LiN3 (31-1) (C2/m), top layer N, then LiN, from the bulk band edges by r2SCAN => ionization potential (IP) 6.11 eV
MgMoTeO6 (001) (P2_12_12), top layer 2 O, then Mo, from the bulk band edges by HSE06 => ionization potential (IP) 8.77 eV
Sr4PdO6 (R-3c), (01-12) surface, ending in half a plane of Sr over O, from the bulk band edges by HSE06 => ionization potential (IP) 2.97 eV
Sr3Ti2O5F4 (I4/mmm), (100) surface, ending in Sr3Ti2O5F4 over Sr3Ti2O5F4, from the bulk band edges by HSE06 => ionization potential (IP) 6.01 eV
Ba2SnS4 (110) (P2_1/c), top layer Ba, then S, from the bulk band edges by HSE06 => ionization potential (IP) 4.86 eV
cubic RbNiF3 (110) (Pm-3m), top layer a half-occupied layer of F, then RbNiF, from the bulk band edges by r2SCAN+U => ionization potential (IP) 8.28 eV
Ca2Si5N8 (110) (Cc), top layer SiN (out of SiN2), then N, from the bulk band edges by HSE06 => ionization potential (IP) 6.03 eV
K3FeO4 (Pnma), (001) surface, ending in K2O over O, from the bulk band edges by r2SCAN+U => ionization potential (IP) 2.95 eV